Computed values

1. trigonal AlGa7S3Se5 in P3m1, +1.5% biaxial strain in the (0001) plane: r²SCAN+D3(BJ) E_strained − E_unstrained 4.033 meV per atom, avg. in-plane stress (+ = tension) 1.886 GPa
2. wurtzite indium monoantimonide in P63mc, -2.4% uniaxial strain along [0001]: SCAN E_strained − E_unstrained 5.879 meV per atom, uniaxial normal stress (compression negative) -2.026 GPa
3. zircon (ZrSiO4), -1% biaxial strain in the (110) plane: GGA-PBEsol E_strained − E_unstrained 2.252 meV per atom, avg. in-plane stress (+ = tension) -3.270 GPa
4. NiAgCu6 in Pmm2, +2% biaxial strain in the (010) plane, other dimensions held: EAM (force field) E_strained − E_unstrained 7.918 meV per atom, avg. in-plane stress (+ = tension) 4.690 GPa
5. trigonal Mo2S2Se2Te2W in P3m1, -2% biaxial strain in the (0001) plane: PET-OMat-S+D3(BJ) (machine-learned potential) E_strained − E_unstrained 11.94 meV per atom, avg. in-plane stress (+ = tension) -4.734 GPa
6. cubic CaH2 (calcium dihydride) in Fm-3m, +1% biaxial strain in the (001) plane: r²SCAN E_strained − E_unstrained 0.723 meV per atom, avg. in-plane stress (+ = tension) 1.087 GPa
7. PuSe2 in P4/nmm, +0.5% biaxial strain in the (001) plane: MACE-MPA-0 (machine-learned potential) E_strained − E_unstrained 0.539 meV per atom, avg. in-plane stress (+ = tension) 0.740 GPa
8. Ti3AlN in Pm-3m, +3.6% uniaxial strain along [001]: BLYP (remark: doubtful) E_strained − E_unstrained 0.304 meV per atom
9. ReSTe in F-43m, +1.5% uniaxial strain along [110]: GGA-PBEsol E_strained − E_unstrained 1.667 meV per atom, uniaxial normal stress (compression negative) 1.596 GPa
10. WInO4 in Cmmm, +2% uniaxial strain along [010]: MACE-MPA-0 (machine-learned potential) (remark: doubtful: it relaxed to a cell whose proportions differ from the given one's by over 8%) E_strained − E_unstrained 3.225 meV per atom, uniaxial normal stress (compression negative) 3.877 GPa
11. CaGe2O5 in P-1, +3% biaxial strain in the (010) plane, other dimensions held: rigid-ion Morse (force field) (remark: doubtful) E_strained − E_unstrained 22.05 meV per atom, avg. in-plane stress (+ = tension) 9.315 GPa
12. In2Ga3As4Sb in I-4m2, +2% uniaxial strain along [100]: r²SCAN E_strained − E_unstrained 2.881 meV per atom, uniaxial normal stress (compression negative) 1.776 GPa
13. tetragonal Cd2InLiSe4 in I-42m, +3% biaxial strain in the (001) plane, other dimensions held: PET-OMat-S (machine-learned potential) E_strained − E_unstrained 11.46 meV per atom, avg. in-plane stress (+ = tension) 2.022 GPa
14. In3Ga3PSb5 in Pmm2, -1.2% biaxial strain in the (001) plane: r²SCAN (remark: doubtful) E_strained − E_unstrained -4.792 meV per atom
15. orthorhombic AlGeO5Y in Pbam, +3.38% shear strain between [100] and [001]: r²SCAN E_strained − E_unstrained 4.297 meV per atom, shear stress 3.828 GPa
16. orthorhombic Cu2HgS2Se2Sn in Fmm2, +0.8% biaxial strain in the (001) plane: r²SCAN E_strained − E_unstrained 0.525 meV per atom, avg. in-plane stress (+ = tension) 0.529 GPa
17. alpha-NbO2 in I41/a, +1.2% shear strain between [001] and [110]: r²SCAN+D3(BJ)-ATM E_strained − E_unstrained 0.474 meV per atom, shear stress 1.119 GPa
18. tetragonal Ni7Pd5Sc2Ti2 in I-42m, +1.5% biaxial strain in the (001) plane: MACE-MPA-0 (machine-learned potential) E_strained − E_unstrained 4.392 meV per atom, avg. in-plane stress (+ = tension) 3.326 GPa
19. monoclinic Ag6CsRbTe4 in C2/m, -0.8% uniaxial strain along [001]: GGA-PBEsol E_strained − E_unstrained 0.105 meV per atom, uniaxial normal stress (compression negative) -0.114 GPa
20. orthorhombic In7Pb5 in Pmm2, +0.75% biaxial strain in the (001) plane: GGA-PBEsol (remark: doubtful) E_strained − E_unstrained 0.486 meV per atom
21. SnSb2O6 in C2/c, -1.6% biaxial strain in the (001) plane: GGA-PBEsol E_strained − E_unstrained 4.954 meV per atom, avg. in-plane stress (+ = tension) -3.643 GPa
22. LuMn2Sn2 in I4/mmm, -4.5% biaxial strain in the (100) plane: MACE-MPA-0 (machine-learned potential) (remark: not the ground state) E_strained − E_unstrained 18.75 meV per atom, avg. in-plane stress (+ = tension) -3.052 GPa
23. N-diniobium pentoxide, -2% biaxial strain in the (001) plane: r²SCAN E_strained − E_unstrained 14.16 meV per atom, avg. in-plane stress (+ = tension) -7.993 GPa
24. monoclinic PdV5 in C2/m, -2.25% biaxial strain in the (001) plane: MEAM (force field) (remark: doubtful: it relaxed to a cell whose proportions differ from the given one's by over 8%) E_strained − E_unstrained 10.78 meV per atom, avg. in-plane stress (+ = tension) -5.567 GPa